{"formula": "SiHCH2CHCH2(ads) → CH2CHCH2(ads) + SiH(ads) on NiSi2(111) with Si termination", "xc": "RPBE//rev-vdW-DF2", "remark": "not checked against measurements", "reaction energy relative to isolated adsorbed species, without coadsorbate interactions [eV]": 0.34}